Calculated properties

When V4O5F7 (P21) is calculated with r2SCAN+U, the electron effective mass me* at 3° from c is 17 m_0, the mn* at 3° to the bc-plane normal is 23 m_0 and the electron effective mass along [010] is 24 m_0.

When AlGe (Cm) is calculated with r2SCAN, the R at λ = 450 nm is 57 %, the R at λ = 550 nm is 55 %, the R at λ = 633 nm is 55 % and the R at λ = 650 nm is 54 %.

We ran r2SCAN+rVV10 on Zn2Pt4La2Sr3 (P-3m1) and found that its per-atom electron population of the occupied Zn(3d) states is 10 and its normalized first moment of the occupied Zn 3d projected density of states about EF is -7.44 eV.

When Pt7ZrSi2 (I4/mmm) is calculated with r2SCAN, the density of states at the Fermi level with spin-orbit coupling is 0.23 per eV per atom and the spin-orbit-corrected cohesive energy E_coh is 5.99 eV atom⁻¹.